r2SCAN+rVV10 predicts that Ba1 K2 Na4 O6 Sr2 [P-3m1, no. 164] has a calculated E_gap of 2.51 eV.
r2SCAN gives Cu6 F42 Mn1 Sb6 Si1 [R-3, no. 148] a shear modulus of elasticity of 13 GPa and an elastic modulus (E) of 29 GPa.
r2SCAN predicts that Ge2WN4 [P63/mmc] has a net magnetization of 0.00 μB per atom.
r2SCAN gives a (211)-oriented cubic Laves phase GdAl2 surface a surface energy of 1.37 J/m².
r2SCAN+D4 predicts that BiSbO2S [P21/m] has a volumetric mass density of 6.55 g/cm^3 and an energy relative to the most stable decomposition products of 34 meV/atom.
r2SCAN predicts that Ge11 Sr20 [Amm2, no. 38] has a volumetric mass density of 4.04 g/cm^3, an energy relative to the most stable decomposition products of 36 meV/atom, an E_coh of 3.16 eV/atom and a total density of states (TDOS) at EF of 0.22 per eV per atom.
r2SCAN+rVV10 gives Mo1 Po2 [P63/mmc, no. 194] a net magnetization of 0.00 μB per atom.
r2SCAN+U predicts that RaCu2O4 [P4/mnc] has a ΔHf of -1.33 eV/atom.
Slack's formula on r2SCAN's elastic constants predicts that F42 Pb1 Pd7 Zn6 [R-3, no. 148] has a lattice thermal conductivity estimated with the Slack equation at room temperature of 0.9 W/m·K.
LDA predicts that Ga1 O18 Ti36 [P3m1, no. 156] has a ΔHf of -2.03 eV/atom.
r2SCAN gives ordered HfGe0.5Si0.5O4 [I-4m2, no. 119] a net magnetization of 0.00 μB per atom.
r2SCAN predicts that Ba2 Hf1 O6 Ta1 [P63/mmc, no. 194] has a net magnetization of 0.00 μB per atom.
r2SCAN+rVV10 predicts that Sc2 Se3 [R-3c, no. 167] has a V/N of 24.0 Å3/atom.
r2SCAN gives the (10-12) surface of Na3Ge5SbO14 [P321] an IP of 5.99 eV.
r2SCAN gives the (10-1) surface of Be2Si2SbAs3 [C2] a surface energy of 0.97 J/m².
r2SCAN gives Zr8C6Bi5 [P2/m] a V/N of 19.7 Å3/atom.
r2SCAN predicts that As6 Mg7 Sr2 [P-31m, no. 162] has a net magnetization of 0.00 μB per atom.
HSE06 predicts that forsterite (Mg2SiO4) [Pnma, no. 62] has a calculated minimum direct band gap of 6.78 eV. Experiment gives it a band gap of 8.4 eV (forsterite, single crystal).
r2SCAN+rVV10, with faces that a learned potential relaxed and DFT didn't gives Hg1 Rb2 Se2 [C2/m, no. 12] an energy of formation of a 5 nm nanocrystal based on surface slabs optimised with an ML potential instead of DFT of -0.915 eV/atom.
r2SCAN predicts that a (110)-oriented Mg1 Ni2 Sb1 surface [Fm-3m, no. 225] (nonmagnetic calculation) has a vacuum work function of 4.11 eV.
r2SCAN+rVV10 predicts that Mo1 Rb1 Se4 Ta1 [Pmm2, no. 25] has a ΔHf of -1.04 eV/atom.
r2SCAN+rVV10 gives a (102)-oriented beta-BaZn2As2 surface [I4/mmm, no. 139] a surface energy of 0.70 J/m².
r2SCAN gives Al1 B1 [Cmcm, no. 63] a ΔHf of 0.14 eV/atom.
r2SCAN predicts that the (001) surface of Bi4Au2O9 [P-421c] has a surface energy of 0.37 J/m².